DFT results

Task: estimate the HISS result for a H interstitial complexed with vanadium replacing Si in 4H-carborundum (No. 186) (Si_k site, net magnetic moment 0 μB when the charge is +2 and 1 μB when it is +1) (remark: this method missed its lab check).
Answer: (+/2+) charge transition level above the VBM 0.59 eV and (+/2+) charge transition level below the CBM 3.09 eV